Computed values

## C4H4I2HgN2 in C2/c, at the lattice parameters of C4H4Br2HgN2
GLLB-SC results
remark: doubtful
conduction-band effective mass: 1.46 mₑ

## Mg2Ge3ZnS6 in P2/m, P = 3 GPa
DFT-r2SCAN results
maximum distance from S to its first-shell neighbors: 2.628 Å
volume change: -3.617 %

## PdAg2Se in Cmcm, -2.25% biaxial strain in the (001) plane, other dimensions held
DFT-PBEsol results
density of states within about 0.2 eV of the Fermi energy: 0.145 states/eV per atom
strain energy: 14.25 meV atom⁻¹
mean in-plane stress σ_∥ (positive = tensile): -6.161 GPa

## 8H-silicon carbide in P63mc, shear strain of +3.6% between the [11-20] and [1-100] directions
GFN1-xTB (tight binding) results
strain energy: 6.245 meV atom⁻¹
shearing stress (τ): 4.923 GPa

## americium oxychloride, 2D slab
DFT-HSE06 results
remark: doubtful
calculated energy gap: 2.29 eV

## BiIn2Cu2Co2Sb in P1, ordered P1 structure with 50% unlike-atom pairs
optPBE-vdW results
remark: doubtful: it includes the strain energy of another functional's geometry
total-energy difference E − E(ordered Pm): -3.311 meV atom⁻¹

## SnC in P63mc, +0.8% uniaxial strain along [11-20]
SevenNet-0 (machine-learned potential) results
strain energy: 0.660 meV atom⁻¹
tension-positive uniaxial stress: 1.604 GPa

## TiNb3S4Se4 in P3m1, at 3 GPa
HISS results
highest spin moment of any atom: 0.637 μ_B

## rock-salt hafnium monocarbide
DFT-PBEsol results
V/N: 12.2 Å³ per atom

## Al4ScYN6 in Pm, [001] axis strained uniaxially by +2.4%
HSEsol results
calculated lowest direct band-gap energy E_dir: 2.398 eV

## LiZrCoPb in P4222
r2SCAN+rVV10 results
calculated energy gap: 0.00 eV

## Cu4Ni5Rh in P4/mmm
PBEsol+DMFT results
calculated energy gap: 0.00 eV

## Hg4SSe2Te in P-4m2
Stillinger-Weber (force field) results
V/N: 28.6 Å³ per atom

## Ta4V5 in I4/mmm, on the lattice of Ta4Nb5
DFT-r2SCAN results
density of states within about 0.2 eV of the Fermi energy: 1.835 states/eV per atom

## CsKCa2P2 in P4mm
DFT-PBEsol results
directional harmonic mean hole mass ⟨1/m_h*⟩⁻¹: 0.695 mₑ
Hill-averaged shear modulus G_H: 9.20 GPa
Young's modulus E in the Hill approximation: 24.58 GPa
C11: 51.15 GPa
C12: 6.73 GPa

## Sn2MgPbS4 in Cmmm
DFT-r2SCAN results
V/N: 23.3 Å³ per atom